First-principles data

trigonal V6CO2 (P-31m), cell parameters taken from Ti6CO2
functional: HSE06
theoretical band gap: 0.0 eV

tetragonal KCsLi2S2 (P4mm)
functional: r2SCAN
theoretical band gap: 3.1 eV

monoclinic SrTa2O6 (C2/m)
functional: LDA
theoretical band gap: 4.1 eV
expt.: SrTa2O6 (phase not stated): band gap = 4.4 eV (powder)

trigonal InAlMo2O8 (P-3m1), -0.5% isotropic strain within the (0001) plane
functional: DD-r²SCANH
theoretical band gap: 5.2 eV

1T-HfTe2
functional: HISS
remark: doubtful
theoretical band gap: 0.2 eV

tetragonal La2Zr2O5Te2 (I4/mmm), external pressure of 12 GPa
functional: MS0
theoretical band gap: 0.8 eV

monoclinic AuGeAs2 (C2/m), external pressure of 5 GPa
functional: HSE06
theoretical band gap: 0.0 eV

orthorhombic Cs4AgI3 (Cmmm), external pressure of 8 GPa
functional: PBEsol
theoretical band gap: 0.9 eV

NaYW2O8 (I-4)
functional: MS-B86bl
theoretical band gap: 4.0 eV

Pb4Ir2Pt2C3N (Fmmm)
functional: LAK
theoretical band gap: 0.0 eV

hexagonal TiSTe (P-6m2), external pressure of 6 GPa
functional: r2SCAN
theoretical band gap: 0.0 eV

cubic BaAlF6 (Fm-3m)
functional: HSEsol
theoretical band gap: 0.0 eV